{"formula": "wurtzite AlN(0001) slab between two TiC(110) contacts held at equal potential", "case": "8 cation planes thick, rock-salt TiC strained to fit the film, single domain, at the interface that the polarization points toward", "xc": "r2SCAN+rVV10", "remark": "not checked against measurements; an electrode reconstructed; an interface reacted", "areal density of contacts from the film's Al to the electrode's Ti [per nm²]": 21.6, "shortest length of contacts from the film's Al to the electrode's Ti [Å]": 2.60, "mean length of contacts from the film's Al to the electrode's Ti [Å]": 2.95}